Simulation summary

## hexagonal ScB2 (10-11)/monoclinic HfO2 (11-1) stack
r2SCAN+rVV10 results
minimum atom–atom distance between film and substrate: 1.53 Å
interface dipole: -0.0563 eV

## cubic LaPb3 (100)/rock-salt MgO (100) stack
r2SCAN+rVV10 results
minimum atom–atom distance between film and substrate: 2.71 Å
interface dipole: 0.965 eV

## CsCl-type PrCd (100)/cubic SrO (100) stack
r2SCAN+rVV10 results
minimum atom–atom distance between film and substrate: 2.20 Å
interface dipole: 2.10 eV

## NaCl-type NdTe (100)/cubic BaS (100) stack
r2SCAN+rVV10 results
minimum atom–atom distance between film and substrate: 2.92 Å
interface dipole: 1.01 eV

## P-6m2 WN(10-10) on Fm-3m BaS(100)
r2SCAN+rVV10 results
minimum atom–atom distance between film and substrate: 2.40 Å
interface dipole: 1.88 eV

## tetragonal Mo5Ge3 (100)/rhombohedral AlF3 (01-12) stack
r2SCAN+rVV10 results
minimum atom–atom distance between film and substrate: 2.15 Å
interface dipole: -0.478 eV

## α-Al (100)/post-perovskite CaPtO3 (011) stack
r2SCAN+rVV10 results
minimum atom–atom distance between film and substrate: 1.74 Å
interface dipole: -1.31 eV

## cubic ScS (100)/cubic SrO (100) stack, coincidence cell 2
r2SCAN+rVV10 results
minimum atom–atom distance between film and substrate: 1.95 Å
interface dipole: 1.62 eV

## Pm-3m HoRh(100) on P63mc GaN(11-20)
r2SCAN+rVV10 results
minimum atom–atom distance between film and substrate: 2.25 Å
interface dipole: -1.01 eV

## Pm-3m HoRh(110) on P63mc AlN(10-10)
r2SCAN+rVV10 results
minimum atom–atom distance between film and substrate: 2.30 Å
interface dipole: -0.0337 eV

## Fm-3m TaN(100) on Pnma Mg2SiO4(100)
r2SCAN+rVV10 results
minimum atom–atom distance between film and substrate: 2.03 Å
interface dipole: 1.73 eV

## orthorhombic TiSi (001)/hexagonal AlN (0001)A stack, coincidence cell 2
r2SCAN+rVV10 results
minimum atom–atom distance between film and substrate: 1.89 Å

## P63/mmc Ti(10-10) on I41/amd CaCrO4(100)
r2SCAN+rVV10 results
minimum atom–atom distance between film and substrate: 1.86 Å
interface dipole: -1.38 eV

## cubic LaSb (100)/tetragonal SnO2 (100) stack, coincidence cell 3
r2SCAN+rVV10 results
minimum atom–atom distance between film and substrate: 2.25 Å
interface dipole: -2.24 eV

## orthorhombic FeAl3Si2 (110)/cubic CuI (110) stack, coincidence cell 2
r2SCAN+rVV10 results
minimum atom–atom distance between film and substrate: 2.36 Å
interface dipole: -0.618 eV

## P21/m ZrTe3(001) on R-3c Al2O3(0001)
r2SCAN+rVV10 results
minimum atom–atom distance between film and substrate: 2.86 Å
interface dipole: -0.804 eV

## Fm-3m ScSb(100) on Fm-3m LiI(100)
r2SCAN+rVV10 results
minimum atom–atom distance between film and substrate: 2.87 Å
interface dipole: 0.841 eV

## Pm-3m LuMg(100) on Fm-3m CaSe(100)
r2SCAN+rVV10 results
minimum atom–atom distance between film and substrate: 2.79 Å
interface dipole: 0.933 eV

## fcc Cu (110)/cubic GaSb (110) stack
r2SCAN+rVV10 results
minimum atom–atom distance between film and substrate: 2.45 Å
interface dipole: 0.250 eV

## hexagonal Ti2GaC (0001)/rhombohedral InF3 (0001) stack
r2SCAN+rVV10 results
minimum atom–atom distance between film and substrate: 2.10 Å
interface dipole: -1.02 eV

## cubic LaPd3 (100)/cubic NaBr (100) stack
r2SCAN+rVV10 results
minimum atom–atom distance between film and substrate: 3.10 Å
interface dipole: 0.176 eV

## Fm-3m Al(110) on F-43m SiGe(110)
r2SCAN+rVV10 results
minimum atom–atom distance between film and substrate: 2.50 Å
interface dipole: -0.957 eV

## fcc Cu (100)/tetragonal Cu2HgGeS4 (001) stack
r2SCAN+rVV10 results
minimum atom–atom distance between film and substrate: 2.39 Å
interface dipole: 0.303 eV

## cubic CsBr (110)/cuprite Cu2O (110) stack
r2SCAN+rVV10 results
minimum atom–atom distance between film and substrate: 2.29 Å

## hexagonal Nb2GaC (0001)/orthorhombic MgSiN2 (010) stack
r2SCAN+rVV10 results
minimum atom–atom distance between film and substrate: 2.05 Å
interface dipole: 1.45 eV

## fcc Cu (100)/tetragonal ZrO2 (001) stack
r2SCAN+rVV10 results
minimum atom–atom distance between film and substrate: 2.10 Å
interface dipole: 0.325 eV

## hexagonal AlN (0001)A/cubic ZrO2 (111) stack
r2SCAN+rVV10 results
minimum atom–atom distance between film and substrate: 1.81 Å

## orthorhombic Ni3B (010)/α-B6O (10-11) stack
r2SCAN+rVV10 results
minimum atom–atom distance between film and substrate: 1.96 Å
interface dipole: -0.452 eV

## orthorhombic Ag3Sn (100)/2H-AgAlO2 (11-20) stack
r2SCAN+rVV10 results
minimum atom–atom distance between film and substrate: 2.27 Å
interface dipole: 0.706 eV

## P63/mmc C(0001) on Pnma MoO3(100)
r2SCAN+rVV10 results
minimum atom–atom distance between film and substrate: 2.88 Å
interface dipole: -2.49 eV

## cubic Ir (111)/TiO2 (101) (P42/mnm) stack
r2SCAN+rVV10 results
minimum atom–atom distance between film and substrate: 2.03 Å
interface dipole: 0.441 eV

## Fm-3m Cu(110) on P42/mnm GeO2(110)
r2SCAN+rVV10 results
minimum atom–atom distance between film and substrate: 1.97 Å
interface dipole: -1.71 eV